First-principles data

compound	case	theory	remark	result
I–Au pair (neutral atoms, isolated)	lowest-energy state found, with respect to the isolated atoms	scalar-relativistic LDA	not checked against measurements	interaction energy (1.5 Å apart) 33.70 eV; interaction energy (1.6 Å apart) 20.23 eV; interaction energy (1.8 Å apart) 5.642 eV; interaction energy (2 Å apart) -0.468 eV; interaction energy (2.2 Å apart) -2.771 eV; interaction energy (2.4 Å apart) -3.372 eV
an isolated pair of neutral Co and Os atoms	lowest electronic state found, relative to the separate atoms	scalar-relativistic r2SCAN	not checked against measurements	interaction energy (0.35 Å apart) 7346.4 eV; interaction energy (0.4 Å apart) 4956.3 eV; interaction energy (0.45 Å apart) 3458.7 eV; interaction energy (0.5 Å apart) 2480.2 eV; interaction energy (0.6 Å apart) 1328.3 eV; interaction energy (0.7 Å apart) 718.3 eV
Zn–Au pair (neutral atoms, isolated)	lowest-energy state found, with respect to the isolated atoms	scalar-relativistic MP2	not checked against measurements	interaction energy (1.5 Å apart) 18.00 eV; interaction energy (1.6 Å apart) 10.62 eV; interaction energy (1.8 Å apart) 2.907 eV; interaction energy (2 Å apart) -0.085 eV; interaction energy (2.2 Å apart) -1.057 eV
Rh–Hf pair (neutral atoms, isolated)	lowest-energy state found, with respect to the isolated atoms	scalar-relativistic r2SCAN	not checked against measurements	interaction energy (0.35 Å apart) 10750.0 eV; interaction energy (0.4 Å apart) 7343.0 eV; interaction energy (0.45 Å apart) 5108.0 eV; interaction energy (0.5 Å apart) 3581.7 eV; interaction energy (0.6 Å apart) 1893.5 eV; interaction energy (0.7 Å apart) 1071.9 eV
H–Kr pair (neutral atoms, isolated)	lowest-energy state found, with respect to the isolated atoms	scalar-relativistic r2SCAN	not checked against measurements	interaction energy (0.6 Å apart) 58.06 eV; interaction energy (0.7 Å apart) 35.53 eV; interaction energy (0.8 Å apart) 22.23 eV; interaction energy (0.9 Å apart) 14.38 eV; interaction energy (1 Å apart) 9.656 eV; interaction energy (1.1 Å apart) 6.696 eV
He–Sr pair (neutral atoms, isolated)	lowest-energy state found, with respect to the isolated atoms	scalar-relativistic CCSD(T)	not checked against measurements	interaction energy (0.07 Å apart) 9116.5 eV; interaction energy (0.1 Å apart) 5342.4 eV; interaction energy (0.125 Å apart) 3714.1 eV; interaction energy (0.15 Å apart) 2695.6 eV; interaction energy (0.2 Å apart) 1556.3 eV; interaction energy (0.25 Å apart) 992.7 eV
P–Sr pair (neutral atoms, isolated)	lowest-energy state found, with respect to the isolated atoms	scalar-relativistic PBE0	not checked against measurements	interaction energy (0.5 Å apart) 1144.4 eV; interaction energy (0.6 Å apart) 645.4 eV; interaction energy (0.7 Å apart) 397.2 eV; interaction energy (0.8 Å apart) 261.9 eV; interaction energy (0.9 Å apart) 177.4 eV; interaction energy (1 Å apart) 119.3 eV
an isolated pair of neutral La and Ir atoms	lowest electronic state found, relative to the separate atoms	scalar-relativistic PBE0	not checked against measurements	interaction energy (0.4 Å apart) 9049.3 eV; interaction energy (0.45 Å apart) 6306.7 eV; interaction energy (0.5 Å apart) 4545.7 eV; interaction energy (0.6 Å apart) 2504.4 eV; interaction energy (0.7 Å apart) 1431.3 eV; interaction energy (0.8 Å apart) 853.6 eV
an isolated pair of neutral Na and Os atoms	lowest electronic state found, relative to the separate atoms	scalar-relativistic Hartree-Fock	not checked against measurements; lacks spin-orbit coupling, which matters here	interaction energy (1.5 Å apart) 13.99 eV; interaction energy (1.6 Å apart) 9.780 eV; interaction energy (1.8 Å apart) 4.893 eV; interaction energy (2 Å apart) 2.523 eV; interaction energy (2.2 Å apart) 1.307 eV; interaction energy (2.4 Å apart) 0.694 eV
F–Cs pair (neutral atoms, isolated)	lowest-energy state found, with respect to the isolated atoms	scalar-relativistic MP2	not checked against measurements	interaction energy (0.5 Å apart) 961.0 eV; interaction energy (0.6 Å apart) 554.7 eV; interaction energy (0.7 Å apart) 342.3 eV; interaction energy (0.8 Å apart) 213.3 eV; interaction energy (0.9 Å apart) 129.5 eV; interaction energy (1 Å apart) 77.48 eV
Nb–Os pair (neutral atoms, isolated)	lowest-energy state found, with respect to the isolated atoms	scalar-relativistic PBE0	not checked against measurements	interaction energy (0.35 Å apart) 10438.5 eV; interaction energy (0.4 Å apart) 7163.4 eV; interaction energy (0.45 Å apart) 5009.1 eV; interaction energy (0.5 Å apart) 3532.9 eV; interaction energy (0.6 Å apart) 1881.8 eV; interaction energy (0.7 Å apart) 1078.8 eV
K–As pair (neutral atoms, isolated)	lowest-energy state found, with respect to the isolated atoms	scalar-relativistic Hartree-Fock	not checked against measurements	interaction energy (0.2 Å apart) 11538.3 eV; interaction energy (0.25 Å apart) 7045.7 eV; interaction energy (0.3 Å apart) 4566.9 eV; interaction energy (0.35 Å apart) 3130.5 eV; interaction energy (0.4 Å apart) 2250.4 eV; interaction energy (0.45 Å apart) 1652.4 eV
an isolated pair of neutral Ne and Ca atoms	lowest electronic state found, relative to the separate atoms	scalar-relativistic ωB97M-V	not checked against measurements	interaction energy (1.5 Å apart) 6.947 eV; interaction energy (1.6 Å apart) 4.571 eV; interaction energy (1.8 Å apart) 2.030 eV; interaction energy (2 Å apart) 0.986 eV; interaction energy (2.2 Å apart) 0.554 eV; interaction energy (2.4 Å apart) 0.354 eV
an isolated pair of neutral Mg and Re atoms	lowest electronic state found, relative to the separate atoms	scalar-relativistic ωB97M-V	not checked against measurements	interaction energy (0.25 Å apart) 8534.9 eV; interaction energy (0.3 Å apart) 5424.2 eV; interaction energy (0.35 Å apart) 3622.9 eV; interaction energy (0.4 Å apart) 2521.6 eV; interaction energy (0.45 Å apart) 1804.0 eV; interaction energy (0.5 Å apart) 1309.1 eV
Be–Xe pair (neutral atoms, isolated)	lowest-energy state found, with respect to the isolated atoms	scalar-relativistic MP2	not checked against measurements	interaction energy (0.4 Å apart) 896.6 eV; interaction energy (0.45 Å apart) 672.2 eV; interaction energy (0.6 Å apart) 307.5 eV; interaction energy (0.7 Å apart) 191.5 eV; interaction energy (0.8 Å apart) 125.2 eV; interaction energy (0.9 Å apart) 85.61 eV
Li–C pair (neutral atoms, isolated)	lowest-energy state found, with respect to the isolated atoms	scalar-relativistic r2SCAN	not checked against measurements	interaction energy (0.6 Å apart) 36.05 eV; interaction energy (0.7 Å apart) 23.15 eV; interaction energy (0.8 Å apart) 15.69 eV; interaction energy (0.9 Å apart) 10.79 eV; interaction energy (1 Å apart) 7.270 eV; interaction energy (1.1 Å apart) 4.694 eV